First-principles data

monoclinic Ge1 N8 Si3 Sn2 (Pm), ε_[001] = -2.4%, uniaxial by SevenNet-0 (machine-learned potential) -> energy difference ΔE with respect to the unstrained lattice 3.300 meV atom⁻¹, uniaxial normal stress (compression negative) -3.212 GPa
rhombohedral Ge1 Si3 (R3m), biaxially strained by -1% in the (0001) plane by DFT (PBE) -> energy difference ΔE with respect to the unstrained lattice 2.671 meV atom⁻¹, average of the two in-plane principal stresses (tension taken as positive) -2.054 GPa
rhombohedral C2 Hf1 Zr1 (R-3m), biaxially strained by +1.6% in the (11-20) plane by PET-OMAD-S (machine-learned potential) -> energy difference ΔE with respect to the unstrained lattice 8.913 meV atom⁻¹, average of the two in-plane principal stresses (tension taken as positive) 7.338 GPa
monoclinic As5 Ga3 In3 Sb1 (Cm), ε_[010] = +2.25%, uniaxial by DFT (PBE) -> energy difference ΔE with respect to the unstrained lattice 3.054 meV atom⁻¹, uniaxial normal stress (compression negative) 1.637 GPa
NbSSe, sheet, -0.75% uniaxial strain in its plane, at right angles to a shortest lattice vector by PET-MAD-S 1.6 (machine-learned potential) -> energy difference ΔE with respect to the unstrained lattice 0.257 meV atom⁻¹, uniaxial stress (tension positive) -0.381 N/m
rhombohedral Al1 In1 O3 (R3c), -4.5% [11-20] uniaxial strain, lateral dimensions fixed by MACE-MPA-0 (machine-learned potential) -> energy difference ΔE with respect to the unstrained lattice 24.62 meV atom⁻¹, uniaxial normal stress (compression negative) -17.23 GPa
perovskite SrVO3, biaxially strained by -0.5% in the (110) plane by PET-OMat-S (machine-learned potential) -> energy difference ΔE with respect to the unstrained lattice 0.557 meV atom⁻¹, average of the two in-plane principal stresses (tension taken as positive) -1.510 GPa
trigonal Cd4 Se1 Te3 (P3m1), biaxially strained by -1% in the (0001) plane by MACE-MPA-0 (machine-learned potential) -> energy difference ΔE with respect to the unstrained lattice 1.469 meV atom⁻¹, average of the two in-plane principal stresses (tension taken as positive) -0.676 GPa
rhombohedral V2O3, [11-20], [1-100] shear strain component = +1.5% by PET-OMat-S (machine-learned potential) -> energy difference ΔE with respect to the unstrained lattice 0.410 meV atom⁻¹, τ 0.878 GPa
hexagonal Li3P (P63/mmc), biaxially strained by +1% in the (11-20) plane by MACE-MPA-0+D3(BJ) (machine-learned potential) -> energy difference ΔE with respect to the unstrained lattice 0.968 meV atom⁻¹, average of the two in-plane principal stresses (tension taken as positive) 1.102 GPa
half-Heusler IrMnSb, ε_[001] = -2.4%, uniaxial by MACE-MPA-0 (machine-learned potential) -> energy difference ΔE with respect to the unstrained lattice 3.824 meV atom⁻¹, uniaxial normal stress (compression negative) -2.732 GPa
tetragonal Ba1 Hf2 O6 Sr1 (P4/mmm), biaxially strained by +2% in the (100) plane by PET-OMat-S (machine-learned potential) -> energy difference ΔE with respect to the unstrained lattice 12.21 meV atom⁻¹, average of the two in-plane principal stresses (tension taken as positive) 6.446 GPa
cubic Si3N4, biaxially strained by +2.4% in the (001) plane by PET-OMat-S+D3(BJ) (machine-learned potential) -> energy difference ΔE with respect to the unstrained lattice 16.91 meV atom⁻¹, average of the two in-plane principal stresses (tension taken as positive) 12.99 GPa
monoclinic Al1 As3 Ga3 Sb1 (Cm), ε_[001] = +1.6%, uniaxial by PET-OMat-S (machine-learned potential) -> energy difference ΔE with respect to the unstrained lattice 1.791 meV atom⁻¹, uniaxial normal stress (compression negative) 1.447 GPa
monoclinic C2 Nb3 W1 (Cm), ε_[001] = +1%, uniaxial by PET-OMat-S (machine-learned potential) -> energy difference ΔE with respect to the unstrained lattice 1.277 meV atom⁻¹, uniaxial normal stress (compression negative) 3.011 GPa
trigonal F3 Lu1 (P-3m1), [1-100], [11-20] shear strain component = +1.5% by PET-MAD-S 1.6 (machine-learned potential) -> energy difference ΔE with respect to the unstrained lattice 0.514 meV atom⁻¹, τ 0.832 GPa